| compound | symmetry | system | functional | remark | result | experimental value |
|---|---|---|---|---|---|---|
| tetragonal Nb$_{3}$IrPd$_{2}$ | P4/mmm | - | DFT-LDA | - | theoretical band gap 0.0 eV | - |
| hexagonal RaO | P6$_{3}$/mmc | - | r2SCAN meta-GGA | - | volume 23 Å³/atom | - |
| monoclinic Pb$_{2}$CdSnTe$_{4}$ | P2/m | - | DFT (PBEsol) | - | shear modulus (Hill average) 21.91 GPa; Young's modulus (Hill average) 56.99 GPa; Poisson's ratio (Hill average) 0.300; longitudinal speed of sound in a polycrystal 3.155 km/s; transverse speed of sound in a polycrystal 1.686 km/s; elastic Debye temperature 178.2 K | - |
| Au2AgCu | Cmmm | - | DFT-LDA | - | volume 15 Å³/atom | - |
| rhombohedral Bi | R$\bar{3}$m | biaxial ε$_{∥}$ = +0.8%, (11$\bar{2}$0) plane | PET-OMat-S (machine-learned potential) | without LO-TO splitting | top optical phonon 91 cm-1 | unstrained Bi (rhombohedral, R-3m): highest zone-centre phonon 90 cm⁻¹ (single crystal, 300 K, Raman scattering) |
| rhombohedral Pb$_{5}$S$_{2}$Se$_{2}$Te | R3m | - | MACE-MPA-0 (machine-learned potential) | without LO-TO splitting | top optical phonon 233 cm-1 | - |
| GaVO4 | I-4 | at 6 GPa | SCAN | - | theoretical smallest direct gap 3.719 eV | - |
| tetragonal Ga$_{4}$NAs$_{2}$Sb | I$\bar{4}$2m | - | B1WC | - | theoretical smallest direct gap 1.210 eV | - |